Computed values

| crystal | space group | case | method | remark | result |
|---|---|---|---|---|---|
| Cl-covered Si0.5Ge0.5(100) surface (2×1, 1 Cl on each dimer atom) | - | etch step (*Ge)(*Si)GeCl2 + HCl(g) → (*Si)GeCl3 + *GeH (HCl breaking the Ge-Ge back bond; once the site has reacted with 1 HCl), at the Ge that starts bonded to Cl at 2.17, Cl at 2.18, Si at 2.41 and Ge at 2.45 Å, whose 2.45 Å bond breaks, 1.22 nm² cell | r2SCAN+rVV10 | includes the strain of a crowded layer; its k-points omit Γ, so the gap may be too wide; one random arrangement of the alloy | highest occupied level of the slab (before the step, relative to vacuum) -6.32 eV; lowest unoccupied level of the slab (before the step, relative to vacuum) -4.79 eV |
| NH3 adsorbed on Ru(0001) precovered with 0.6 cymene per nm² | - | 1.59 nm² cell, cymene: p-cymene | rev-vdW-DF2 | - | shortest bond from adsorbate N to surface Ru 2.20 Å; N-H bond length within the adsorbate 1.02 Å |
| Si(111), with one H on each top Si atom | - | ordered monolayer of the alkyne C10H18 (Si-H* + R-C≡CH → Si-CH=CHR*, R = octyl) | BEEF-vdW on rev-vdW-DF2 geometries | not checked against measurements; a small difference, which magnifies errors | reaction energy per added molecule (on going from 3.13 to 3.91 per nm², negative if favourable) -2.5 eV; reaction energy per added molecule (on going from 3.91 to 5.21 per nm², negative if favourable) 1.0 eV |
| rutile TiO2 with 1 Zr for Ti in 8 formula units | - | (110) film at +2% biaxial strain, space group Cm, the ideal rutile cell's axes a ≤ b, single domain at 0 K and fixed strain | r2SCAN+rVV10 with PBEsol's Born charges and ε∞ | this method missed its lab check; functionals disagree on how polar it is; for one orientation of the dopants; the cell is polar, so this may be a frozen ferroelectric's response; its symmetry isn't settled; undoped rutile TiO2 comes out much too soft | permittivity between fields of ±1 MV/cm (normal to the film) 99.8; polarization induced by 1 MV/cm (normal to the film) 8.75 μC/cm²; energy density stored at 1 MV/cm (normal to the film) 4.20 J/cm³ |
| complex of one oxygen vacancy and 2 hydrogen atoms near the a-SiO2/a-InGaZnO4 interface | - | 5.6 Å from interface 1 on the amorphous SiO2 side | HISS | one site in one model; the passivant doesn't stay bonded at the defect; includes a wider rearrangement of the stack; an unsure charge correction; not checked against measurements | passivation reaction energy (negative if exothermic) exchanging atoms with H2 molecules (Fermi level at mid-gap of amorphous InGaZnO4) -3.82 eV |
| alpha-quartz SiO2 | P3221 | Os on Si's site, net spin 2 μB at charge -2 and 3 μB at charge -3 | HSE | an unsure charge correction | transition level above valence band (-2/-3) 7.24 eV; transition level below conduction band (-2/-3) 0.58 eV |
| W–Tl pair (neutral atoms, isolated) | - | lowest-energy electronic solution found, vs. two non-interacting atoms | scalar-relativistic MP2 | not checked against measurements; lacks spin-orbit coupling, which matters here | interaction energy (2.6 Å apart) -1.763 eV |
| Cl–Sb pair (neutral atoms, isolated) | - | b = 0 trajectory on the lowest electronic state found, as a function of relative translational energy | scalar-relativistic PBE0 | not checked against measurements | distance of closest approach (at 1000 eV) 0.586 Å; distance of closest approach (at 3000 eV) 0.3946 Å |
| the gas-phase dissociation SiF2I2⁺ → SiF2I + I⁺ | - | - | ωB97M-V//ωB97X-D3(BJ) | not checked against measurements | dissociation energy at 0 K 3.66 eV |
| a C dangling bond (backed by three Si) with added F near the interface of SiO2 on 4H-SiC(11-20) | - | 0.9 Å into the 4H-SiC from interface 1 | HSE | one site in one model; the site was built around H, so may be tight; a lower structure may be missing; not checked against measurements | binding energy (positive if bound) relative to interstitial F 5.7 Å into the 4H-SiC (Fermi level at the VBM of 4H-SiC) 3.70 eV; binding energy (positive if bound) relative to interstitial F 5.7 Å into the 4H-SiC (Fermi level at mid-gap of 4H-SiC) 4.03 eV; binding energy (positive if bound) relative to interstitial F 5.7 Å into the 4H-SiC (Fermi level at the CBM of 4H-SiC) 1.21 eV |
| gas-phase electron-impact dissociative ionization CuClBr + e⁻ → Br⁺ + CuCl + 2e⁻ | - | - | CCSD(T)//ωB97X-D3(BJ) | not checked against measurements | thermochemical threshold energy at 0 K 13.68 eV |
| low-density a-InGaZnO4 model with ρ = 4.75 g·cm⁻³ | - | In atom (bonded to 5 O and 1 H; to 6 O without the defect; 2.03 Å from the defect) at an O vacancy holding one H (charge +1; as H on metal; the missing O was bonded to 3 In; nearest metals In at 2.0 Å, In at 2.2 Å, In at 2.3 Å, Ga at 3.2 Å and Zn at 3.6 Å) | r²SCAN | such values missed their lab check, which had only other elements; a learned potential made the glass | quadrupole coupling C_Q of ¹¹⁵In 207 MHz; field-gradient asymmetry η 0.85 |
| amorphous 5:1:6 indium-gallium-zinc oxide | - | O atom (bonded to 2 In and 2 Zn; 2.60 Å from the defect) at interstitial H (charge +1; as a hydroxyl; nearest metals Zn at 2.5 Å, In at 2.6 Å, In at 2.7 Å, In at 3.1 Å and Ga at 3.2 Å) | r²SCAN | such values missed their lab check; a learned potential made the glass | quadrupole coupling C_Q of ¹⁷O 4.25 MHz; field-gradient asymmetry η 0.71 |
| amorphous Al2O3 with 7.2 OH per nm² | - | surface O atom (bonded to 2 Al; accepting an H bond from N; 2.3 Å below the adsorbate-free surface's top heavy atom) beside reacted Hf(NEtMe)4 (turned into C12H33HfN4 (with H from the slab, on O)), coverage 0.45 per nm² | PBEsol ΔSCF on r2SCAN+rVV10 geometries | its lab check passed, but had no case like this; one small patch, and a learned potential made the glass; the surface is metastable, as it has a lower form; other products may be lower | core-level O 1s binding energy (from the vacuum level of the adsorbate-free surface, calibrated to one measured line) 535.39 eV; core-level O 1s binding-energy shift (relative to the substrate's own line) -0.65 eV |
| LiRhAl2 | No. 225 | - | HSE | not checked against measurements | product ρλ of resistivity and mean free path (constant mean free path) 8.34 ×10⁻¹⁶ Ω m² |
| the aqueous oxidation of the Si-Sb bond of SiH2(OH)-SbH2 (a cluster model of antimony-doped silicon) by H2O2 | - | 3 further explicit waters, etchant at 1 mol/L, multistep oxidation | DLPNO-CCSD(T)/CBS//B3LYP-D4 plus ωB97M-V/SMD solvation | this method missed its lab check; the change with temperature is unreliable | log10 of the Eyring rate per bond in s⁻¹ (80 °C, 1 mol/L of etchant) -1.7 |
| aqueous cleavage of the Si-O bond of Si(OH)2-O in the ring Si(OH)2O(Si(OH)2O) (a cluster model of strained SiO2) by water | - | 3 additional explicit water molecules, pure water, associative mechanism | ωB97M-V/C-PCM//B3LYP-D4 | this method missed its lab check | Gibbs energy of the reactant complex relative to the separated reactants (25 °C) -4.6 kJ/mol; Gibbs energy of the first transition state relative to the separated reactants (Si-O forms, 25 °C) 10.4 kJ/mol; Gibbs energy of the first intermediate relative to the separated reactants (adduct, 25 °C) 11.1 kJ/mol; Gibbs energy of the second intermediate relative to the separated reactants (adduct, 25 °C) 15.8 kJ/mol; Gibbs energy of the product complex relative to the separated reactants (25 °C) -85.5 kJ/mol |
| Au adatom on a free-standing 1T-HfSe2 monolayer with a nearest-neighbour Se divacancy across the layer, one vacancy in the top and one in the bottom face | - | - | HSE06+rVV10 on r2SCAN+rVV10 geometries | the same calculation in r2SCAN+rVV10 missed its lab check; the empty opening is metastable | binding energy (at its deepest site, against the free atom, positive if bound) 4.48 eV; energy relative to the free atom (at the transition state for passing through) -3.64 eV; energy relative to an adatom on the pristine sheet (at its deepest site) -3.24 eV; energy relative to an adatom on the pristine sheet (at the transition state for passing through) -2.40 eV |
| a-HfO2 with 6.7 OH/nm² | - | reaction O-H* + AlMe2(OiPr) → O-AlMe(OiPr)* + CH4 (first ligand exchange), 1.19 nm² supercell | ωB97M-V//r2SCAN+rVV10 | not checked against measurements; one patch of a glass that a learned potential made | adsorption energy before reaction (negative if bound) -2.59 eV; reaction energy (from the separated reactants to the separated products) -3.21 eV; reaction energy (from the separated reactants to the separated products, at the best site found) -3.90 eV; reaction energy (from the separated reactants to the adsorbed products, before desorption) -3.55 eV; desorption energy of the gaseous product 0.34 eV |
| Σ43 (335)[1-10] symmetric tilt grain boundary in fcc Rh | - | - | r²SCAN | a lower structure may exist; may depend on the cell's size | radius of the largest interstitial hole, to the nearest nucleus 2.10 Å |
| dissociative attachment process e + MoFCl3 → Cl + MoFCl2⁻ in the gas phase | - | - | ωB97M-V//ωB97X-D3(BJ) | not checked against measurements | thermochemical threshold energy at 0 K 1.15 eV |
| reaction 3 MoI4(g) + 7 SiHCl3(g) + H2(g) → Mo3Si(s) + 6 SiCl2I2(g) + 9 HCl(g) | - | - | ωB97M-V with measured sublimation enthalpies and rev-vdW-DF2's formation energy of the solid | this method missed its lab check | reaction enthalpy at 298 K -2.21 eV |
| tausonite (strontium titanium trioxide) | - | Ti-site La | r2SCAN with HSE06 band edges | this method missed its lab check | highest stable charge 1 e; lowest stable charge -1 e |
| freestanding ZrO2 membrane with (111) faces and 5 cation layers, derived from the polar oIII polymorph (Pca2_1) | - | c as the polar axis, biaxial strain of -3%, OH⁻/H⁺ adsorbed on the positive/negative polar surfaces, 1 each per 43 Å² | one-shot HSE06 on r2SCAN+rVV10 orbitals and geometries | not checked against measurements; sensitive to the arrangement of H; the k-mesh can miss a band edge | ionisation energy (polarization's positive face) 7.24 eV; ionisation energy (polarization's negative face) 7.32 eV; electron affinity (polarization's positive face) 1.75 eV; electron affinity (polarization's negative face) 1.83 eV; computed band gap (counting any surface states) 5.5 eV |